{"compound": "FePdCu", "space_group": "Imm2", "method": "DFT (PBE)", "ρ [g cm⁻³]": 9.45, "energy relative to competing phases [meV per atom]": 45, "E_coh [eV per atom]": 4.08, "Fermi-level density of states [per eV per atom]": 0.55}
{"compound": "CrMnAs₂", "space_group": "P3̄m1", "method": "DFT (r2SCAN)", "formation energy from the elements [eV per atom]": -0.4}
{"compound": "CsSm₂CuSe₄", "space_group": "Cmcm", "method": "DFT (PBE)", "remark": "4f moments left out", "magnetic moment per atom [μB per atom]": 0.0}
{"compound": "Ti₄Si₂O₁₁", "space_group": "P1̄", "method": "DFT (r2SCAN)", "cell volume per atom [Å^3/atom]": 11}
{"compound": "TlReOCl₅", "space_group": "Cc", "method": "r2SCAN+rVV10", "magnetic moment per atom [μB per atom]": 0.0}
{"compound": "FeGa₃O₆", "space_group": "Cm", "method": "DFT (r2SCAN)", "cell volume per atom [Å^3/atom]": 11}
{"compound": "CuCo2InTe4", "space_group": "I-42m", "method": "r2SCAN+rVV10", "magnetic moment per atom [μB per atom]": 0.0}
{"compound": "KSi₃AsS₅", "space_group": "P1", "method": "hybrid DFT (HSE06)", "calculated direct band gap [eV]": 2.62}